BSCCO-2212 (Bi2Sr2CaCu2O8) (I4/mmm): calculated and measured properties

### Lattice constant a
| source | value | notes |
|---|---|---|
| PBE+D3(BJ) | 3.724 Å | calculated |
| expt. | 3.817 Å | 2212, oxygen content 8+delta, delta unspecified; tetragonal subcell |
| expt. | 3.836 Å | - |
| expt. | 3.82 Å | tetragonal, ceramic, tetragonal subcell, X-ray powder diffraction |

### Lattice constant c
| source | value | notes |
|---|---|---|
| PBE+D3(BJ) | 30.97 Å | calculated |
| expt. | 30.6 Å | tetragonal, 2212 |
| expt. | 30.7 Å | Bi2212 |
| expt. | 30.9 Å | 2212, single crystal |

### Density
| source | value | notes |
|---|---|---|
| PBE+D3(BJ) | 6.869 g/cm³ | calculated |
| r2SCAN | 6.82 g/cm³ | calculated |
| r2SCAN+rVV10 | 6.94 g/cm³ | calculated |
| expt. | 6.4 g/cm³ | 2212 |
| expt. | 6.5 g/cm³ | Bi-2212, approximate value, X-ray density |